Calculated properties

When gaseous AsFBr2 (name: dibromofluoroarsine) is calculated with binary-encounter-Bethe (BEB) theory on Hartree-Fock orbitals with an ωB97M-V threshold (remark: not checked against measurements), the Maxwellian-averaged ionization rate coefficient at an electron temperature of 2 eV is 2.6e-16 m³/s, the Maxwellian-averaged ionization rate coefficient at an electron temperature of 3 eV is 2.4e-15 m³/s, the Maxwellian-averaged ionization rate coefficient at an electron temperature of 5 eV is 1.6e-14 m³/s and the Maxwellian-averaged ionization rate coefficient at an electron temperature of 10 eV is 8.4e-14 m³/s.
When Ga on the In site in InN (charge q = 0, n_def = 1×10²⁰ cm⁻³) is calculated with PBEsol (partly with r²SCAN force constants) + T-matrix and Boltzmann transport (remark: the same calculation in r2SCAN missed its lab check; the host's gap nearly or wholly closes in this functional), the ⟨τ_ph-def⁻¹⟩ at 0.5 THz (mass difference only) is 0.0033 ns⁻¹, the ⟨τ_ph-def⁻¹⟩ at 1 THz (mass difference only) is 0.052 ns⁻¹, the ⟨τ_ph-def⁻¹⟩ at 1.5 THz (mass difference only) is 0.27 ns⁻¹, the ⟨τ_ph-def⁻¹⟩ at 2 THz (mass difference only) is 0.91 ns⁻¹, the ⟨τ_ph-def⁻¹⟩ at 3 THz (mass difference only) is 9.4 ns⁻¹ and the ⟨τ_ph-def⁻¹⟩ at 4 THz (mass difference only) is 22 ns⁻¹.
When a Ga atom (bonded to 4 O; 3.70 Å from the defect) at an O vacancy holding one H (charge -1; as H on metal; the missing O was bonded to 3 Ga; nearest metals Ga at 1.5 Å, Ga at 1.7 Å, Ga at 1.9 Å, Ga at 3.3 Å and Ga at 3.5 Å) in non-crystalline Ga-Zn oxide of metal composition Ga:Zn = 5:1 is calculated with DFT (r2SCAN) (remark: not checked against measurements; a learned potential made the glass; metals trap two of the electrons, and in HSE06 such forms are almost never as stable as charge +1; without the cell's charged background, about 0.2 eV higher per unit of positive charge; with the core hole its sign may differ), the initial-state contribution to the Ga 1s binding energy shift from the average over Ga atoms in the defect-free film is 0.21 eV and the initial-state Ga 1s core-level binding energy shift relative to the same atom in the defect-free structure is -0.06 eV.
When the reaction cyclo[CH2CH2CHCHCH]* → CpH* + H* on Ir(111) is calculated with r²SCAN+rVV10//rev-vdW-DF2 (remark: not checked against measurements), the reaction energy relative to isolated adsorbed species, without coadsorbate interactions is -0.65 eV.
We ran DFT (r2SCAN) on Cd on the Ga site next to a vacancy on the N sublattice in GaN (μ_tot(q = +1) = 1 μB, μ_tot(q = 0) = 0 μB) (remark: one charge is never the lowest (negative U)) and found that its generalized coordinate change ΔQ, charge states +1/0 is 3.12 amu^½ Å and its largest atomic displacement between the +1 and 0 charge states is 0.19 angstrom.
When vacancy-mediated N diffusion on the O sublattice in A-type La2O3 (path: the lowest for long-range travel within one plane, charge -1) is calculated with hybrid DFT (HSE06) (remark: not checked against measurements), the migration barrier is 1.89 eV.
We ran harmonic transition-state theory on rev-vdW-DF2 on the CHNH2* fragmentation step giving NH2* + CH* on a CoSi(100) slab with an Co/Si mixed termination (remark: this method missed its lab check on barriers) and found that its log10 of the forward rate constant in s⁻¹ at 200 °C is 0.1, its log10 of the forward rate constant in s⁻¹ at 300 °C is 2.5, its log10 of the forward rate constant in s⁻¹ at 400 °C is 4.2 and its lg(k_rev/s⁻¹) at 300 °C, site-normalised, unit coverages is -1.4.
We ran r²SCAN on r²SCAN+rVV10 geometries on the reaction Si-O + NH3 → Si-NH2 + H-O of one molecule with one Si-O bond in amorphous Si2N2O (mean over 3 typical bonds) (remark: barely checked against measurements; a learned potential made the glass; probably about 0.2 eV too low, to judge by coupled cluster on molecules; at some sites the attacked bond doesn't fully break; includes the molecule's move from another atom, where it may react more easily; at some sites a higher saddle may lie on the way) and found that its barrier height from the molecule's lowest-energy configuration adjacent to the bond is 2.98 eV.